First-principles data

Within r2SCAN meta-GGA, CaLaY2 [P4mm] (remark: metallic, and in good metals electrons carry most of the heat) is found to have a Pugh's ductility index (B/G) of 1.52, a longitudinal acoustic velocity of 3.67 km s⁻¹, a transverse sound velocity of 2.17 km s⁻¹, a Debye-averaged speed of sound of 2.40 km s⁻¹, a Debye temperature of 215 K and a glass limit of κ_lat of 0.40 W m⁻¹ K⁻¹.

Sr2InGa3Al4 [P-4m2] was studied in r2SCAN meta-GGA, where its electron occupation of the 5s subshell per indium atom equals 1.1, its In 5s-band center vs. E_F (occupied states) equals -6.13 eV, its electron occupation of the 5p subshell per indium atom equals 2.3, its In 5p-band center vs. E_F (occupied states) equals -3.45 eV, its electron occupation of the 4s subshell per gallium atom equals 1.1 and its Ga 4s-band center vs. E_F (occupied states) equals -6.80 eV.

BiCoLa4Sn [Cmcm, No. 63] was studied in r2SCAN meta-GGA, where its N(E_F) equals 0.47 per eV per atom.

Within r2SCAN meta-GGA, ScY3Zn2 [P4/mmm, No. 123] is found to have an average Bader volume of Y of 20.6 Å³, an average Bader volume of Sc of 28.4 Å³ and an average Bader volume of Zn of 28.7 Å³.

Ba3LaO12V3 [Cm, No. 8] was studied in r2SCAN meta-GGA, where its volume equals 15.5 Å³ per atom.

Within r2SCAN meta-GGA, Sr2NiAs3 [Fmmm] is found to have an ε_2 at 0.5 eV excluding the intraband (Drude) term of 31, an ε_2 at 0.75 eV excluding the intraband (Drude) term of 13, an ε_2 at 1 eV excluding the intraband (Drude) term of 12, an ε_2 at 1.25 eV excluding the intraband (Drude) term of 9.6, an ε_2 at 1.5 eV excluding the intraband (Drude) term of 11 and an ε_2 at 2 eV excluding the intraband (Drude) term of 13.

Ba3Mn2O9Ru [R3m, No. 160] was studied in r2SCAN+U, where its maximum integrated spin magnetization within an atomic sphere equals 2.57 μB.

AlFeMgO4 [P4122, No. 91] was studied in r2SCAN+U, where its ∂E_g/∂p equals -3.2 meV/GPa, its theoretical band gap volume deformation potential equals 0.60 eV, its theoretical direct band gap deformation potential ∂E_g,dir/∂ln V equals 0.44 eV, its fractional change in magnetic moment per fractional change in volume equals 0.02 and its bulk modulus equals 187 GPa.